First-principles data

MS2 predicts that zinc-blende CdTe (uniaxial ε_[110] = +1.6%, ε$_{⊥}$ = 0) has an energy relative to the unstrained cell of 1.625 meV/atom and a uniaxial stress, positive in tension of 0.975 GPa.
r2SCAN+SOC gives HgScAu2Si2 (P-6m2) (+1.5% biaxial strain in the (0001) plane) (remark: doubtful) an energy relative to the unstrained cell of 4.932 meV/atom.
r²SCAN predicts that ordered Ga$_{0.2}$Al$_{0.8}$P$_{0.2}$Sb$_{0.8}$ (No. 160) (+1% (0001) biaxial strain) has an energy relative to the unstrained cell of 2.220 meV/atom and a mean in-plane stress, positive in tension of 1.275 GPa.
PET-OMAD-S+D3(BJ) (machine-learned potential) gives C40 CrSi$_{2}$ (uniaxial ε_[0001] = -3.6%, ε$_{⊥}$ = 0) an energy relative to the unstrained cell of 21.08 meV/atom and a uniaxial stress, positive in tension of -17.56 GPa.
GFN1-xTB (tight binding) gives WZ GaAs (shear strain of +2.25% between the [0001] and [11$\bar{2}$0] directions) an energy relative to the unstrained cell of 0.814 meV/atom and a shear stress of 0.517 GPa.
PBEsol predicts that ordered Ba$_{0.5}$Sr$_{0.25}$Ca$_{0.25}$S (No. 10) (uniaxial ε_[100] = +2.25%, ε$_{⊥}$ = 0) has an energy relative to the unstrained cell of 3.684 meV/atom and a uniaxial stress, positive in tension of 1.837 GPa.
PBEsol+D3 gives Al$_{2}$BAs$_{3}$ (No. 156) (+3% (0001) biaxial strain) an energy relative to the unstrained cell of 17.61 meV/atom and a mean in-plane stress, positive in tension of 4.656 GPa.
PET-OMAD-S (machine-learned potential) predicts that ordered Sc$_{0.5}$Al$_{0.5}$N (No. 166) (uniaxial ε_[11$\bar{2}$0] = -2.4%, ε$_{⊥}$ = 0) has an energy relative to the unstrained cell of 8.408 meV/atom and a uniaxial stress, positive in tension of -12.04 GPa.
LDA predicts that Sn3Ge2S10 (P-3m1) (-2.4% biaxial strain in the (0001) plane) has an energy relative to the unstrained cell of 13.00 meV/atom and a mean in-plane stress, positive in tension of -4.372 GPa.
MACE-MPA-0 (machine-learned potential) predicts that fluorite-type AuIn$_{2}$ (+0.5% (110) biaxial strain) has an energy relative to the unstrained cell of 0.266 meV/atom and a mean in-plane stress, positive in tension of 0.340 GPa.
PET-OMat-S (machine-learned potential) predicts that InGa$_{2}$BSb$_{3}$P (No. 8) (-1% (010) biaxial strain) has an energy relative to the unstrained cell of 1.904 meV/atom and a mean in-plane stress, positive in tension of -1.111 GPa.
PET-OMat-S (machine-learned potential) gives zinc-blende GaN (No. 216) (+3% (110) biaxial strain) an energy relative to the unstrained cell of 23.72 meV/atom and a mean in-plane stress, positive in tension of 10.32 GPa.